formula	system	method	remark	result
Si(100)-(2×1):H,NH2 with one of each on every dimer and all NH2 along the same edge of the row	surface Si atom (bonded to H and 2 Si, and to O of the adsorbate; 1.6 Å below the adsorbate-free surface's top heavy atom) beside reacted MoO2Cl2 (split into Cl2MoO (on N) and O (on Si)), adsorbed at an areal density of 0.85/nm²	r2SCAN on r2SCAN+rVV10 geometries	other products may be lower	Bader charge of Si (ground state) 1.46 e; Bader charge of Si (with the core hole, counting its charge) 0.45 e
low quartz (silica)	As dopant on an O site (AsO), charge state -1	DFT (r2SCAN)	-	Bader charge of Si (mean over 2 atoms 2.2 Å from the defect's centre) 2.83 e; Bader charge of O (mean over 2 atoms 3.0 Å from the defect's centre) -1.63 e; Bader charge of Si (one atom 3.0 Å from the defect's centre) 3.22 e; Bader charge of O (mean over 4 atoms 3.1 Å from the defect's centre) -1.63 e; Bader charge of O (one atom 3.2 Å from the defect's centre) -1.63 e; Bader charge of O (mean over 2 atoms 3.3 Å from the defect's centre) -1.62 e
4H-silicon carbide	interstitial O atom (O_i), 4H structure, net charge -2	DFT (r2SCAN)	-	Bader charge of Si (mean over 4 atoms 1.8 Å from the defect's centre) 2.78 e; Bader charge of C (mean over 6 atoms 2.3 Å from the defect's centre) -2.71 e; Bader charge of Si (mean over 5 atoms 3.6 Å from the defect's centre) 2.74 e; Bader charge of C (one atom 3.7 Å from the defect's centre) -2.72 e; Bader charge of C (one atom 3.8 Å from the defect's centre) -2.71 e
pristine CoSi2(111) terminated by a complete Si–Co–Si triple layer	surface Si atom (bonded to 3 Co and 3 Si, and to O of the adsorbate; level with the adsorbate-free surface's top heavy atom) beside intact adsorbed AlMe2(OiPr), adsorbed at an areal density of 0.91/nm²	r2SCAN on r2SCAN+rVV10 geometries	at best metastable, as a reacted form is lower	Bader charge of Si (ground state) 1.09 e; Bader charge of Si (with the core hole, counting its charge) 0.26 e
beta-silicon nitride	Se dopant on a N site (SeN), charge state +1, at the N site coordinated by 3 Si at 1.73–1.74 Å	DFT (r2SCAN)	-	Bader charge of Si (one atom 3.1 Å from the defect's centre) 3.08 e; Bader charge of Si (mean over 2 atoms 3.3 Å from the defect's centre) 3.08 e; Bader charge of N (mean over 2 atoms 3.4 Å from the defect's centre) -2.31 e; Bader charge of N (one atom 4.4 Å from the defect's centre) -2.32 e; Bader charge of Si (one atom 4.6 Å from the defect's centre) 3.08 e; Bader charge of Si (mean over 2 atoms 5.2 Å from the defect's centre) 3.08 e
clean NiSi(010) surface (indexed in Pnma with b as the shortest axis)	surface Si atom (bonded to 4 Ni and Si, and to C of the adsorbate; level with the adsorbate-free surface's top heavy atom) beside intact adsorbed HCOOH, adsorbed at an areal density of 0.89/nm²	r2SCAN on r2SCAN+rVV10 geometries	the thin slab distorts; the surface is metastable, as it has a lower form	Bader charge of Si (ground state) 0.89 e; Bader charge of Si (with the core hole, counting its charge) -0.01 e
bare (001) surface of C54-TiSi2	Si atom (bonded to 2 H and 2 N, and to Si of the surface) of intact adsorbed SiH2(NEt2)2, adsorbed at an areal density of 0.64/nm²	r2SCAN on r2SCAN+rVV10 geometries	the thin slab distorts; the surface is metastable, as it has a lower form; partly dissociated, with a bond stretched by over 18%	Bader charge of Si (ground state) 1.97 e; Bader charge of Si (with the core hole, counting its charge) 1.00 e; adsorbate's gain of Bader electrons with the core hole (which overstates the charge transfer) 1.01
Mo(110)-(2×1)-O (θ = 1/2, 3-fold hollow sites)	Si atom (in H6NSi3; bonded to 2 H and N, and to Mo of the surface) of reacted trisilylamine (split into H6NSi3 (on Mo and O) and 3 × H (on Mo)), adsorbed at an areal density of 0.89/nm²	r2SCAN on r2SCAN+rVV10 geometries	other products may be lower	Bader charge of Si (ground state) 1.92 e; Bader charge of Si (with the core hole, counting its charge) 1.29 e; adsorbate's gain of Bader electrons with the core hole (which overstates the charge transfer) 0.81